Simulation summary

Calculations on PdZr [P4/nmm] with HSE06 hybrid DFT yield a lowest optical phonon frequency at Γ (imaginary shown as negative) of 109.1 1/cm.
With DFT-LDA, we obtain for LiHfNO [P-6m2] an electron band mass of 0.58 mₑ.